Computed values

Crystal; Symmetry; Functional; Visible transmittance T_vis at a film thickness of 10 nm [%]; Spectral width of the hyperbolic regime [eV]; Mean imaginary dielectric constant ε₂ due to interband transitions at wavelengths of 800 to 2500 nm
Au4 Na4 Rb3; Immm; DFT-r2SCAN; 63; 0.00; 16
La1 O6 Ta2; C2/m; DFT-r2SCAN; 87; 1.56; 0.86
I2 P1 Y2; P-3m1; r2SCAN+rVV10; 74; 1.07; 0.49
F4 Pd1; Cmce; r2SCAN+rVV10; 75; 0.00; 5.3